PBEsol+DMFT gives a neutral Ti vacancy in TiCoPtAl in R3m (32-atom cell) a maximum long-time d-shell magnetic moment in the paramagnetic phase of 1.103 μB and a maximum instantaneous local moment of a d shell of 1.629 μB. PBEsol+DMFT predicts that a neutral copper-on-aluminum antisite in tetragonal CrCuAl2 in P4/mmm (32-atom supercell) has a maximum long-time d-shell magnetic moment in the paramagnetic phase of 2.089 μB and a maximum instantaneous local moment of a d shell of 2.760 μB. PBEsol+DMFT gives substitutional chromium on the iron site (next to 4 Co, 4 Fe and 4 Pd) in tetragonal Fe5Co2Pd2Ni in P4/mmm (20% Cr doping) a maximum long-time d-shell magnetic moment in the paramagnetic phase of 2.466 μB and a maximum instantaneous local moment of a d shell of 2.717 μB. PBEsol+DMFT predicts that Fe5Si3 in I4/mcm has a maximum long-time d-shell magnetic moment in the paramagnetic phase of 0.978 μB and a maximum instantaneous local moment of a d shell of 1.927 μB. PBEsol+DMFT predicts that orthorhombic WIr2Co in Ama2 has a maximum long-time d-shell magnetic moment in the paramagnetic phase of 0.299 μB, a maximum instantaneous local moment of a d shell of 1.490 μB and a mass enhancement m*/m of 1.305. PBEsol+DMFT predicts that the (110) surface of tetragonal Ti2TaSn in P4/mmm (4.8 Å thick layer) has a maximum long-time d-shell magnetic moment in the paramagnetic phase of 0.329 μB, a maximum instantaneous local moment of a d shell of 1.660 μB and a mass enhancement m*/m of 1.218. PBEsol+DMFT predicts that orthorhombic Ti3Ru in Cmcm has a maximum long-time d-shell magnetic moment in the paramagnetic phase of 0.199 μB, a maximum instantaneous local moment of a d shell of 1.675 μB and a mass enhancement m*/m of 1.171. PBEsol+DMFT gives the (101) surface of Hf5MnSb2 in I4/mcm (7.3 Å film) a maximum long-time d-shell magnetic moment in the paramagnetic phase of 0.409 μB, a maximum instantaneous local moment of a d shell of 2.018 μB and a mass enhancement m*/m of 1.068.